| crystal | symmetry | method | remark | result |
|---|---|---|---|---|
| C15H14N2O2S | P-1, triclinic | r2SCAN+rVV10 shifted to the HSE06 gap | - | onset of direct absorption at 1 per μm 3.12 eV; theoretical onset above band gap 0.02 eV; onset of direct absorption at 10 per μm 3.16 eV; direct absorption at 589 nm 0.00 per μm; efficiency of an ideal solar cell 0.5 μm thick by direct absorption 2.9 % |
| Ca3Zn7Ga4 | C2/m, monoclinic | DFT-r2SCAN | metallic, and in good metals electrons carry most of the heat | bulk over shear modulus 1.42; longitudinal sound speed 4.74 km/s; transverse sound speed 2.86 km/s; mean sound speed 3.16 km/s; Debye temperature 357 K; minimum lattice thermal conductivity 0.84 W/(m K) |